Relaxed structures from a DFT study of atomic Cl adsorbed on Si-terminated MnP-type RhSi(011) (axes b < a < c) precovered with 15.2 F per nm²

They can include metastable forms and reference structures, such as a clean host or a free molecule. Learned potentials proposed many of the starting structures, and made any amorphous part.

A slab (F24Rh48Si48), relaxed in rev-vdW-DF2 with the first 48 atoms held:
120
Lattice="13.2151 0 0 -5.5688 11.9845 0 0 0 22.5" pbc="T T F"
Si 12.645 1.027 6
Si 5.431 1.414 6
Si 7.949 4.023 6
Si 0.735 4.41 6
Si 3.253 7.019 6
Si 9.255 7.406 6
Si -1.443 10.016 6
Si 4.559 10.403 6
Rh 10.353 0.718 6.726
Rh 1.421 2.201 6.726
Rh 5.657 3.714 6.726
Rh 9.94 5.197 6.726
Rh 0.961 6.71 6.726
Rh 5.244 8.194 6.726
Rh -3.735 9.707 6.726
Rh 0.548 11.19 6.726
Rh 3.475 0.243 6.992
Rh 7.711 1.756 6.992
Rh -1.221 3.239 6.992
Rh 3.015 4.752 6.992
Rh 7.298 6.235 6.992
Rh -1.681 7.748 6.992
Rh 2.602 9.231 6.992
Rh 6.838 10.744 6.992
Si 3.701 2.543 7.718
Si 9.702 2.93 7.718
Si -0.995 5.539 7.718
Si 5.006 5.926 7.718
Si 7.524 8.535 7.718
Si 0.31 8.922 7.718
Si 2.828 11.531 7.718
Si -4.386 11.918 7.718
Si 0.161 2.173 8.795
Si 6.162 2.559 8.795
Si 8.68 5.169 8.795
Si 1.466 5.556 8.795
Si 3.984 8.165 8.795
Si -3.23 8.552 8.795
Si -0.712 11.161 8.795
Si 5.289 11.548 8.795
Rh 6.848 0.35 9.521
Rh 11.084 1.863 9.521
Rh 2.152 3.346 9.521
Rh 6.388 4.859 9.521
Rh -2.544 6.343 9.521
Rh 1.692 7.856 9.521
Rh 5.975 9.339 9.521
Rh -3.004 10.852 9.521
Rh 4.225 1.393 9.726
Rh -0.468 4.375 9.715
Rh 3.71 5.885 9.702
Rh -0.969 8.909 9.724
Rh 8.441 2.933 9.782
Rh 8.066 7.41 9.801
Rh 3.349 10.396 9.786
Rh 7.542 11.88 9.774
Si 4.399 3.726 10.45
Si -0.29 6.714 10.409
Si 5.781 7.067 10.428
Si 9.123 0.746 10.513
Si 1.894 1.168 10.517
Si 10.517 4.096 10.485
Si 1.063 10.064 10.464
Si 8.261 9.739 10.556
Si 5.545 0.373 11.585
Si 11.643 0.58 11.646
Si 6.94 3.685 11.631
Si 2.243 6.581 11.618
Si 4.571 9.3 11.576
Si 9.383 6.407 11.655
Si -2.435 9.687 11.702
Rh 2.756 4.318 12.086
Rh 7.055 5.977 12.142
Rh -1.774 7.44 12.118
Rh 2.306 8.873 12.13
Rh -2.277 11.978 12.051
Rh 7.547 1.323 12.226
Rh 11.672 2.851 12.172
Rh 0.271 5.608 12.334
Rh 4.534 7.075 12.302
Rh 6.647 10.246 12.344
Rh 4.995 2.642 12.367
Rh 9.224 4.211 12.396
Rh 8.848 8.607 12.439
Rh -0.105 10.174 12.401
Rh 4.106 11.505 12.369
Rh 0.73 0.921 12.471
Si 0.736 3.225 12.813
Si 5.768 8.444 13.746
F 8.952 2.23 13.812
Si 1.21 11.597 13.756
Si 2.645 0.804 14.067
Si 5.207 3.996 14.248
Si 0.457 6.957 14.215
F 1.65 8.099 14.246
F 6.426 5.107 14.277
F 11.152 2.55 14.391
F 0.668 3.449 14.427
F 3.925 4.986 14.439
Si 9.9 5.189 14.41
F -0.844 7.937 14.426
Si 7.379 10.688 14.524
F 2.392 10.803 14.525
F 10.223 0.209 14.576
F 3.119 2.255 14.609
F -1.72 5.269 14.615
F 6.915 7.73 14.635
F -4.399 9.942 14.674
F -0.035 0.282 14.834
F 9.415 6.668 14.793
F 4.635 8.844 14.816
F 5.908 0.232 14.953
Si 9.94 1.69 15.218
F -2.921 11.969 15.43
F 5.44 3.249 15.625
F 9.379 4.258 15.616
F 0.689 6.229 15.601
F 6.594 10.258 15.838
F 8.533 1.562 15.978
F 10.841 1.718 16.538
